compound, system, method, remark, result
dissociation of adsorbed MoOBr3 into adsorbed MoOBr2 and Br on C-precovered Mo(110) (8.9 C atoms per nm²), 1.12 nm² of surface per periodic cell, rev-vdW-DF2, "this method missed its lab check on clean surfaces' barriers; the surface itself rearranges; the layer rearranges into a higher form than its reference, and a lower one may exist; an adsorbed state may be short-lived; the layer rearranges into a lower form than its reference; the layer has a lower arrangement that the search missed; may include a further rebuilding of the surface", reverse activation energy relative to the separately adsorbed products 1.16 eV
interstitial F in amorphous InGaZnO4 (cooled at 3 K/ps), "charge -1, as a fluoride ion, with F bonded to Ga at 2.07 Å, In at 2.12 Å", DFT-r2SCAN, a learned potential made the glass, "maximum harmonic wavenumber ν̃_max of the defect atoms, host held fixed 430 cm^-1; QTAIM charge of that F atom -0.81 e"